DFT results

With WC, we obtain for CaCuGe (P-6m2, No. 187) (with the lattice vectors of SrCuGe) a density of states within about 0.2 eV of the Fermi level of 0.533 states/eV per atom and a mean Fermi velocity of 5.701 10⁵ m/s.